DFT results

Crystal; Symmetry; Functional; Result
CaPd2In5; Immm; DFT-r2SCAN; "electrons per atom (filled shells, Pd 4d) 9.4; band centre from the Fermi level (filled shells, Pd 4d) -3.36 eV; electrons per atom (filled shells, In 5s) 1.1; band centre from the Fermi level (filled shells, In 5s) -5.69 eV; electrons per atom (filled shells, In 5p) 2.1; band centre from the Fermi level (filled shells, In 5p) -3.24 eV"
KNp(AsO4)2; C2/m; r²SCAN+U; "electrons per atom (filled shells, K 3p) 6.0; band centre from the valence band top (filled shells, K 3p) -11.01 eV; electrons per atom (filled shells, Np 6d) 1.5; band centre from the valence band top (filled shells, Np 6d) -3.97 eV; electrons per atom (filled shells, Np 5f) 3.5; band centre from the valence band top (filled shells, Np 5f) -1.43 eV"
Y3Pt2Sn3; Cmcm; DFT-r2SCAN; states at the Fermi level 0.29 per eV per atom
Sc2Ag3Ga2; Cmmm; DFT-r2SCAN; "elastic constant (C44) 26.6 GPa; elastic constant (C55) 84.4 GPa; elastic constant (C66) 38.3 GPa"